Calculated properties

C18H8B2N4O4 (P-1), at 1 GPa
functional: r2SCAN+D3(BJ)
longest distance from H to its first shell of neighbours: 1.082 Å
change in volume: -6.743 %

C7H4Br2O (P2_1/m, No. 11), +3% biaxial strain in the (010) plane
functional: HSE06+D3
longest distance from H to its first shell of neighbours: 1.084 Å
strain normal to the (010) plane: -1.398 %

C14H4S12 (P-1, No. 2), -3% biaxial strain in the (001) plane
functional: r2SCAN+D3(BJ)
longest distance from H to its first shell of neighbours: 1.084 Å
strain normal to the (001) plane: 2.684 %

C10H4N2S2 (P-1, No. 2), at 4 GPa
functional: r2SCAN+D3(BJ)
longest distance from H to its first shell of neighbours: 1.080 Å
change in volume: -15.58 %

GeH3Cl (Cmc2_1, No. 36), -2% biaxial strain in the (001) plane
functional: HSE06+D3
longest distance from H to its first shell of neighbours: 1.515 Å
strain normal to the (001) plane: 1.400 %

C2H6Cl5SeTa (Cmc2_1, No. 36)
functional: r2SCAN+D3(BJ)
longest distance from H to its first shell of neighbours: 1.087 Å

C4H9N7 (P2_1/m, No. 11), at 8 GPa
functional: r2SCAN+D3(BJ)
longest distance from H to its first shell of neighbours: 1.074 Å
change in volume: -22.32 %

C6H10Br2HgN2S4 (P-1), at 1.5 GPa
functional: HSE06+D3
longest distance from H to its first shell of neighbours: 1.094 Å
change in volume: -10.20 %

C2H8ClNOGe (P-1, No. 2), at 3 GPa
functional: HSE06+D3
longest distance from H to its first shell of neighbours: 1.506 Å
change in volume: -19.38 %

C24H16 (P21), at 8 GPa
functional: rVV10
longest distance from H to its first shell of neighbours: 1.088 Å
change in volume: -20.90 %

C2H8IN (C2/m, No. 12), at 1.5 GPa
functional: r2SCAN+D3(BJ)
longest distance from H to its first shell of neighbours: 1.087 Å
change in volume: -10.07 %

C22H8S6 (P-1, No. 2), at 0.5 GPa
functional: r2SCAN+D3(BJ)
longest distance from H to its first shell of neighbours: 1.083 Å
change in volume: -3.292 %

H4Hg2N2BrCl (Pmm2, No. 25), +1.2% biaxial strain in the (001) plane
functional: HSE06 hybrid DFT
longest distance from H to its first shell of neighbours: 1.023 Å
strain normal to the (001) plane: -1.349 %

C14H24Ge2 (C2/m, No. 12), at 1 GPa
functional: HSE06+D3
longest distance from H to its first shell of neighbours: 1.090 Å
change in volume: -7.667 %

C10H12N2O8S2 (P-1, No. 2), +2% biaxial strain in the (001) plane
functional: HSE06+D3
longest distance from H to its first shell of neighbours: 1.081 Å

C6H6Se4 (P2_1, No. 4), at 1 GPa
functional: HSE06+D3
longest distance from H to its first shell of neighbours: 1.097 Å
change in volume: -9.078 %

C12H8AgN5O3 (C2, No. 5), at 4.5 GPa
functional: r2SCAN+D3(BJ)
longest distance from H to its first shell of neighbours: 1.079 Å
change in volume: -15.77 %

C10H10Cl4N2Pt (C2/m, No. 12), at 1.5 GPa
functional: r2SCAN+D3(BJ)
longest distance from H to its first shell of neighbours: 1.081 Å
change in volume: -6.157 %